## orthorhombic LiCoN (lithium cobalt nitride) (Pmn2$_1$)
RPA@r2SCAN results
remark: doubtful: it includes the strain energy of another functional's geometry
formation energy per atom: -0.2 eV per atom

## L21 InAu$_2$Ce
AM05 results
formation energy per atom: -0.6 eV per atom

## L10 PdFe
vdW-DF-cx results
formation energy per atom: 0.0 eV per atom

## orthorhombic TiNbNiSi$_3$ (titanium niobium nickel silicide) (Amm2)
GGA-PBEsol results
formation energy per atom: -0.5 eV per atom